- Cu (111), bare, inhibitor layer of diethyl sulfide (bound by Et2S → C4H9S* + ½ H2), 1.48 nm² cell: r²SCAN+rVV10 (remark: this method missed its lab check on layers' densities and losses) incremental reaction energy per molecule from 0 to 0.7 molecules per nm² -0.41 eV, incremental reaction energy per molecule from 0.7 to 1.3 molecules per nm² -0.24 eV, incremental reaction energy per molecule from 1.3 to 2 molecules per nm² -0.25 eV
- Cu2O(100) with 5.6×10¹⁴ cm⁻² bridging OH (copper native oxide model), inhibitor layer of butanethiol (bound by BuSH + OH* → C4H9S* + H2O), 1.43 nm² cell: optB88-vdW//r²SCAN+rVV10 (remark: r2SCAN+rVV10 missed its lab check on layers' densities and losses) incremental reaction energy per molecule from 0 to 0.7 molecules per nm² -1.21 eV, incremental reaction energy per molecule from 0.7 to 1.4 molecules per nm² -1.28 eV, incremental reaction energy per molecule from 1.4 to 2.1 molecules per nm² -1.40 eV, incremental reaction energy per molecule from 2.1 to 2.8 molecules per nm² -1.40 eV, incremental reaction energy per molecule from 2.8 to 3.5 molecules per nm² -1.37 eV, incremental reaction energy per molecule from 3.5 to 4.2 molecules per nm² -1.45 eV
- a-SiO2 with a surface OH coverage of 4.1 per nm², inhibitor layer of (dimethylamino)dimethyl(octyl)silane (bound by SiMe2(nOct)(NMe2) + H* → SiC10H23* + C2H7N), 1.45 nm² cell: rev-vdW-DF2//r²SCAN+rVV10 (remark: r2SCAN+rVV10 missed its lab check on layers' densities and losses; one patch of a glass that a learned potential made; the slab has a lower form) incremental reaction energy per molecule from 0 to 0.7 molecules per nm² -1.38 eV, incremental reaction energy per molecule from 0.7 to 1.4 molecules per nm² -1.26 eV, incremental reaction energy per molecule from 1.4 to 2.1 molecules per nm² -0.86 eV, incremental reaction energy per molecule from 2.1 to 2.8 molecules per nm² -1.08 eV, incremental reaction energy per molecule from 2.8 to 3.4 molecules per nm² -0.32 eV
- bare wurtzite ZnO(10-10), ordered monolayer of the phosphonic acid C7H9O3P (R-PO(OH)2 → RPO3H* + H*, R = benzyl, H* on a surface anion): r²SCAN+rVV10 on rev-vdW-DF2 geometries (remark: not checked against measurements; a small difference, which magnifies errors; at one density or more, protons moved, so the layer isn't quite the equation's product) ΔE_rxn per additional molecule for a coverage change from 2.39 to 2.98 nm⁻² (exothermic if negative) -2.8 eV, ΔE_rxn per additional molecule for a coverage change from 2.98 to 3.98 nm⁻² (exothermic if negative) -2.3 eV
- amorphous MoO3 surface bearing 4.1 OH groups per square nanometer, a model of the native oxide on Mo metal, inhibitor layer of acetic acid (bound by AcOH + OH* → C2H3O2* + H2O), 1.46 nm² cell: r²SCAN+rVV10 (remark: this method missed its lab check on layers' densities and losses; one patch of a glass that a learned potential made; the full layer is unfavourable at 200 °C and 100 Pa) incremental reaction energy per molecule from 3.4 to 4.1 molecules per nm² 0.46 eV
- Ru (0001), bare, inhibitor layer of (dimethylamino)trimethylsilane (bound by SiMe3(NMe2) → SiC5H14N* + ½ H2), 1.57 nm² cell: rev-vdW-DF2//r²SCAN+rVV10 (remark: r2SCAN+rVV10 missed its lab check on layers' densities and losses) incremental reaction energy per molecule from 0 to 0.6 molecules per nm² -1.35 eV, incremental reaction energy per molecule from 0.6 to 1.3 molecules per nm² -1.10 eV, incremental reaction energy per molecule from 1.3 to 1.9 molecules per nm² -0.98 eV, incremental reaction energy per molecule from 1.9 to 2.5 molecules per nm² 0.11 eV
- bare (110)-oriented tungsten surface, ordered monolayer of the thiol C12H10S (R-SH → RS* + ½ H2, R = biphenyl-4-yl): r²SCAN+rVV10 on rev-vdW-DF2 geometries (remark: not checked against measurements; a small difference, which magnifies errors) ΔE_rxn per additional molecule for a coverage change from 3.54 to 4.04 nm⁻² (exothermic if negative) -2.7 eV, ΔE_rxn per additional molecule for a coverage change from 4.04 to 4.72 nm⁻² (exothermic if negative) -3.5 eV
- amorphous Al2O3 surface with 7.2 F atoms per nm², inhibitor layer of (dimethylamino)trimethylsilane (bound by SiMe3(NMe2) → SiMe3(NMe2)*), 1.11 nm² cell: rev-vdW-DF2//r²SCAN+rVV10 (remark: r2SCAN+rVV10 missed its lab check on layers' densities and losses; one more molecule would fit; one patch of a glass that a learned potential made; the slab has a lower form) incremental reaction energy per molecule from 0 to 0.9 molecules per nm² -1.76 eV, incremental reaction energy per molecule from 0.9 to 1.8 molecules per nm² -0.44 eV
- Mo (110), bare, inhibitor layer of 1,3-diisopropylimidazol-2-ylidene (bound by IiPr → C9H15N2* + ½ H2), 1.54 nm² cell: RPBE//r²SCAN+rVV10 (remark: r2SCAN+rVV10 missed its lab check on layers' densities and losses; its electronic state is in doubt) incremental reaction energy per molecule from 2 to 2.6 molecules per nm² 3.03 eV
- bare (0001)-oriented cobalt surface, ordered monolayer of the phosphonic acid C6H7O3P (R-PO(OH)2 → RPO3* + H2, R = phenyl): r²SCAN+rVV10 on rev-vdW-DF2 geometries (remark: not checked against measurements; a small difference, which magnifies errors) ΔE_rxn per additional molecule for a coverage change from 3.17 to 3.81 nm⁻² (exothermic if negative) -1.5 eV, ΔE_rxn per additional molecule for a coverage change from 3.81 to 4.76 nm⁻² (exothermic if negative) -5.0 eV
- pristine (100) face of TiN, ordered monolayer of the phosphonic acid C8H19O3P (R-PO(OH)2 → RPO3H* + ½ H2, R = octyl): BEEF-vdW on rev-vdW-DF2 geometries (remark: not checked against measurements; a small difference, which magnifies errors) ΔE_rxn per additional molecule for a coverage change from 3.20 to 3.74 nm⁻² (exothermic if negative) -2.9 eV, ΔE_rxn per additional molecule for a coverage change from 3.74 to 4.48 nm⁻² (exothermic if negative) -3.2 eV
- a-HfO2 with a surface OH coverage of 6.7 per nm², inhibitor layer of hexamethyldisilazane (bound by SiMe3(NHSiMe3) + H* → SiC3H9* + SiC3H11N), 1.19 nm² cell: ωB97M-V//r²SCAN+rVV10 (remark: r2SCAN+rVV10 missed its lab check on layers' densities and losses; one patch of a glass that a learned potential made; this layer may not form) incremental reaction energy per molecule from 0 to 0.8 molecules per nm² -0.84 eV, incremental reaction energy per molecule from 0.8 to 1.7 molecules per nm² -0.92 eV, incremental reaction energy per molecule from 1.7 to 2.5 molecules per nm² -0.55 eV, incremental reaction energy per molecule from 2.5 to 3.3 molecules per nm² -0.41 eV
- a-Ta2O5 with a surface OH coverage of 4.7 per nm², inhibitor layer of bis(dimethylamino)dimethylsilane (bound by SiMe2(NMe2)2 + H* → SiC4H12N* + C2H7N), 1.27 nm² cell: HSE06-D3(BJ)//r²SCAN+rVV10 (remark: r2SCAN+rVV10 missed its lab check on layers' densities and losses; one patch of a glass that a learned potential made; the slab has a lower form) incremental reaction energy per molecule from 0 to 0.8 molecules per nm² -1.75 eV, incremental reaction energy per molecule from 0.8 to 1.6 molecules per nm² -1.67 eV, incremental reaction energy per molecule from 1.6 to 2.4 molecules per nm² -1.17 eV, incremental reaction energy per molecule from 2.4 to 3.1 molecules per nm² -0.87 eV, incremental reaction energy per molecule from 3.1 to 3.9 molecules per nm² 0.52 eV
- bare rutile TiO2(110), ordered monolayer of the thiol C18H38S (R-SH → RS* + H*, R = octadecyl, H* on a surface anion): r²SCAN+rVV10 on rev-vdW-DF2 geometries (remark: not checked against measurements; sensitive to the slab's thickness; a small difference, which magnifies errors; at one density or more, protons moved, so the layer isn't quite the equation's product) ΔE_rxn per additional molecule for a coverage change from 2.61 to 3.49 nm⁻² (exothermic if negative) -2.5 eV
- pristine (10-10) face of GaN, ordered monolayer of the thiol C18H38S (R-SH → RS* + H*, R = octadecyl, H* on a surface anion): optB88-vdW on rev-vdW-DF2 geometries (remark: not checked against measurements; a small difference, which magnifies errors) ΔE_rxn per additional molecule for a coverage change from 2.43 to 3.04 nm⁻² (exothermic if negative) -5.3 eV, ΔE_rxn per additional molecule for a coverage change from 3.04 to 4.06 nm⁻² (exothermic if negative) -5.0 eV